Computed values

reaction Ni(CH2CHCH2)(Cp)* → Ni(CH2CHCH)(Cp)* + H* on Al/Ni-terminated NiAl(110) precovered with 5.3 CH3 per nm², A = 0.94 nm²
functional: harmonic transition-state theory on optB88-vdW//rev-vdW-DF2
remark: the same calculation in rev-vdW-DF2 missed its lab check on clean surfaces' barriers; may be too fast, as any rise to the separated fragments isn't counted
log10 of the forward rate constant in s⁻¹ (200 °C): 0.9
log10 of the forward rate constant in s⁻¹ (300 °C): 2.9
log10 of the forward rate constant in s⁻¹ (400 °C): 4.4
log10 of the reaction probability per collision from the gas (300 °C, if the layer doesn't block it): -6.9

the reaction (CH3)2NNH2* → CH3N(CH2)NH2* + H* on Mo(110) precovered with 3.6 PF3 per nm², 1.12 nm² cell
functional: harmonic transition-state theory on rev-vdW-DF2
remark: this method missed its lab check on clean surfaces' barriers; may be too fast, as any rise to the separated fragments isn't counted
log10 of the forward rate constant in s⁻¹ (200 °C): 7.5
log10 of the forward rate constant in s⁻¹ (300 °C): 8.4
log10 of the forward rate constant in s⁻¹ (400 °C): 9.1

the reaction Ru(acac)2(CO)2* + O* → Ru(CH3C(O)CHC(CH2)O)(acac)(CO)2* + OH* on Ru(10-11), acac: acetylacetonate
functional: harmonic transition-state theory on optB88-vdW//rev-vdW-DF2
remark: the same calculation in rev-vdW-DF2 missed its lab check on barriers
log10 of the forward rate constant in s⁻¹ (200 °C, per site at unit coverages): 1.7
log10 of the forward rate constant in s⁻¹ (300 °C, per site at unit coverages): 3.7
log10 of the forward rate constant in s⁻¹ (400 °C, per site at unit coverages): 5.1
log10 of the backward rate constant in s⁻¹ (300 °C, per site at unit coverages): 0.3

the reaction TiBr2* + H* → TiBr* + HBr* on Si/Ti-terminated C54-TiSi2(131) (axes a < b < c)
functional: harmonic transition-state theory on optB88-vdW//rev-vdW-DF2
remark: the same calculation in rev-vdW-DF2 missed its lab check on barriers; no saddle, and the path may rise further
log10 of the forward rate constant in s⁻¹ (200 °C, per site at unit coverages): -15.1
log10 of the forward rate constant in s⁻¹ (300 °C, per site at unit coverages): -10.0
log10 of the forward rate constant in s⁻¹ (400 °C, per site at unit coverages): -6.4
log10 of the backward rate constant in s⁻¹ (300 °C, per site at unit coverages): 10.5

splitting of surface-bound SiH3N(CH3)2 into adsorbed SiH2N(CH3)2 and one hydrogen adatom on the silicon-terminated (112) face of tetragonal MoSi2 precovered with 8.1 chlorine atoms per square nanometer, A = 1.24 nm²
functional: harmonic transition-state theory on r²SCAN+rVV10//rev-vdW-DF2
remark: the same calculation in rev-vdW-DF2 missed its lab check on clean surfaces' barriers; the surface itself rearranges; the layer has a lower arrangement that the search missed; the saddle has no imaginary mode on a rigid slab; may include a further rebuilding of the surface; may be too fast, as any rise to the separated fragments isn't counted
log10 of the forward rate constant in s⁻¹ (200 °C): -6.3
log10 of the forward rate constant in s⁻¹ (300 °C): -3.2
log10 of the forward rate constant in s⁻¹ (400 °C): -1.1

surface reaction Rh(CH2CHCH2)2(ads) + H(ads) → Rh(CH2CHCH2)(ads) + CH3CHCH2(ads) on Rh(100)
functional: harmonic transition-state theory on RPBE//rev-vdW-DF2
remark: the saddle is only one stage's, and another may be higher; DFT didn't follow the whole path
log10 of the forward rate constant in s⁻¹ (200 °C, per site at unit coverages): 3.8
log10 of the forward rate constant in s⁻¹ (300 °C, per site at unit coverages): 5.4
log10 of the forward rate constant in s⁻¹ (400 °C, per site at unit coverages): 6.5
log10 of the backward rate constant in s⁻¹ (300 °C, per site at unit coverages): 6.5

reaction ZrBr* + H* → Zr* + HBr* on Al-terminated D023-ZrAl3(110)
functional: harmonic transition-state theory on optB88-vdW//rev-vdW-DF2
remark: the same calculation in rev-vdW-DF2 missed its lab check on barriers; a lower minimum lies just before the saddle
log10 of the forward rate constant in s⁻¹ (200 °C, per site at unit coverages): -15.0
log10 of the forward rate constant in s⁻¹ (300 °C, per site at unit coverages): -10.0
log10 of the forward rate constant in s⁻¹ (400 °C, per site at unit coverages): -6.5

H2* + Cl* → HCl* + H* step on Ni/Si-terminated NiSi(111) bearing a Cl precoverage of 6.9 atoms per nm², A = 1.16 nm²
functional: harmonic transition-state theory on RPBE//rev-vdW-DF2
remark: the layer rearranges into a higher form than its reference, and a lower one may exist
log10 of the forward rate constant in s⁻¹ (200 °C, per site at unit coverages): -1.7
log10 of the forward rate constant in s⁻¹ (300 °C, per site at unit coverages): 0.3
log10 of the forward rate constant in s⁻¹ (400 °C, per site at unit coverages): 1.6
log10 of the backward rate constant in s⁻¹ (300 °C, per site at unit coverages): 5.8

Ti(CH3)Cl3(ads) → Ti(CH3)Cl2(ads) + Cl(ads) on Al-terminated Al3Ti(110), CH3-precovered at 7.1 nm⁻², A = 1.4 nm²
functional: harmonic transition-state theory on optB88-vdW//rev-vdW-DF2
remark: the same calculation in rev-vdW-DF2 missed its lab check on clean surfaces' barriers; an adsorbed state may be short-lived; the layer has a lower arrangement that the search missed; the surface itself rearranges; the layer rearranges into a higher form than its reference, and a lower one may exist; the search may have missed a lower arrangement of the layer; the layer is metastable; a lower path may have been missed; only an estimate, as no saddle converged; may be too fast, as any rise to the separated fragments isn't counted
log10 of the forward rate constant in s⁻¹ (200 °C): -6.9
log10 of the forward rate constant in s⁻¹ (300 °C): -3.7
log10 of the forward rate constant in s⁻¹ (400 °C): -1.5

reaction Ir(cyclo[C(CHCH3)CHCHCHCH])(cod)* → Ir(cod)* + cyclo[C(CHCH3)CHCHCHCH]* on Al/Ir-terminated IrAl(110), cod: 1,5-cyclooctadiene
functional: harmonic transition-state theory on optB88-vdW//rev-vdW-DF2
remark: the same calculation in rev-vdW-DF2 missed its lab check on barriers; an adsorbate's ring lies on the surface, and has nearly left its metal
log10 of the forward rate constant in s⁻¹ (200 °C): 12.9
log10 of the forward rate constant in s⁻¹ (300 °C): 13.0
log10 of the forward rate constant in s⁻¹ (400 °C): 13.1

cyclo[CH(O)CHCHCHCHCH]* → C6H6* + O* on Ir(100)
functional: harmonic transition-state theory on rev-vdW-DF2
remark: this method missed its lab check on barriers
log10 of the forward rate constant in s⁻¹ (200 °C): 10.5
log10 of the forward rate constant in s⁻¹ (300 °C): 10.9
log10 of the forward rate constant in s⁻¹ (400 °C): 11.3
log10 of the backward rate constant in s⁻¹ (300 °C, per site at unit coverages): 0.3

reaction AlH2(N(CH3)3)* → AlH2* + N(CH3)3* on Al/Cu-terminated θ-CuAl2(101)
functional: harmonic transition-state theory on RPBE//rev-vdW-DF2
log10 of the forward rate constant in s⁻¹ (200 °C): 6.9
log10 of the forward rate constant in s⁻¹ (300 °C): 8.2
log10 of the forward rate constant in s⁻¹ (400 °C): 9.1
log10 of the backward rate constant in s⁻¹ (300 °C, per site at unit coverages): 9.9